When γ-Ca2GeO4(010) on monoclinic ZrS3(001) is calculated with r2SCAN+rVV10, the work of separation (WoS) is 0.35 J m-2, the minimum interfacial distance is 2.95 angstrom and the interface dipole potential is 0.04 eV.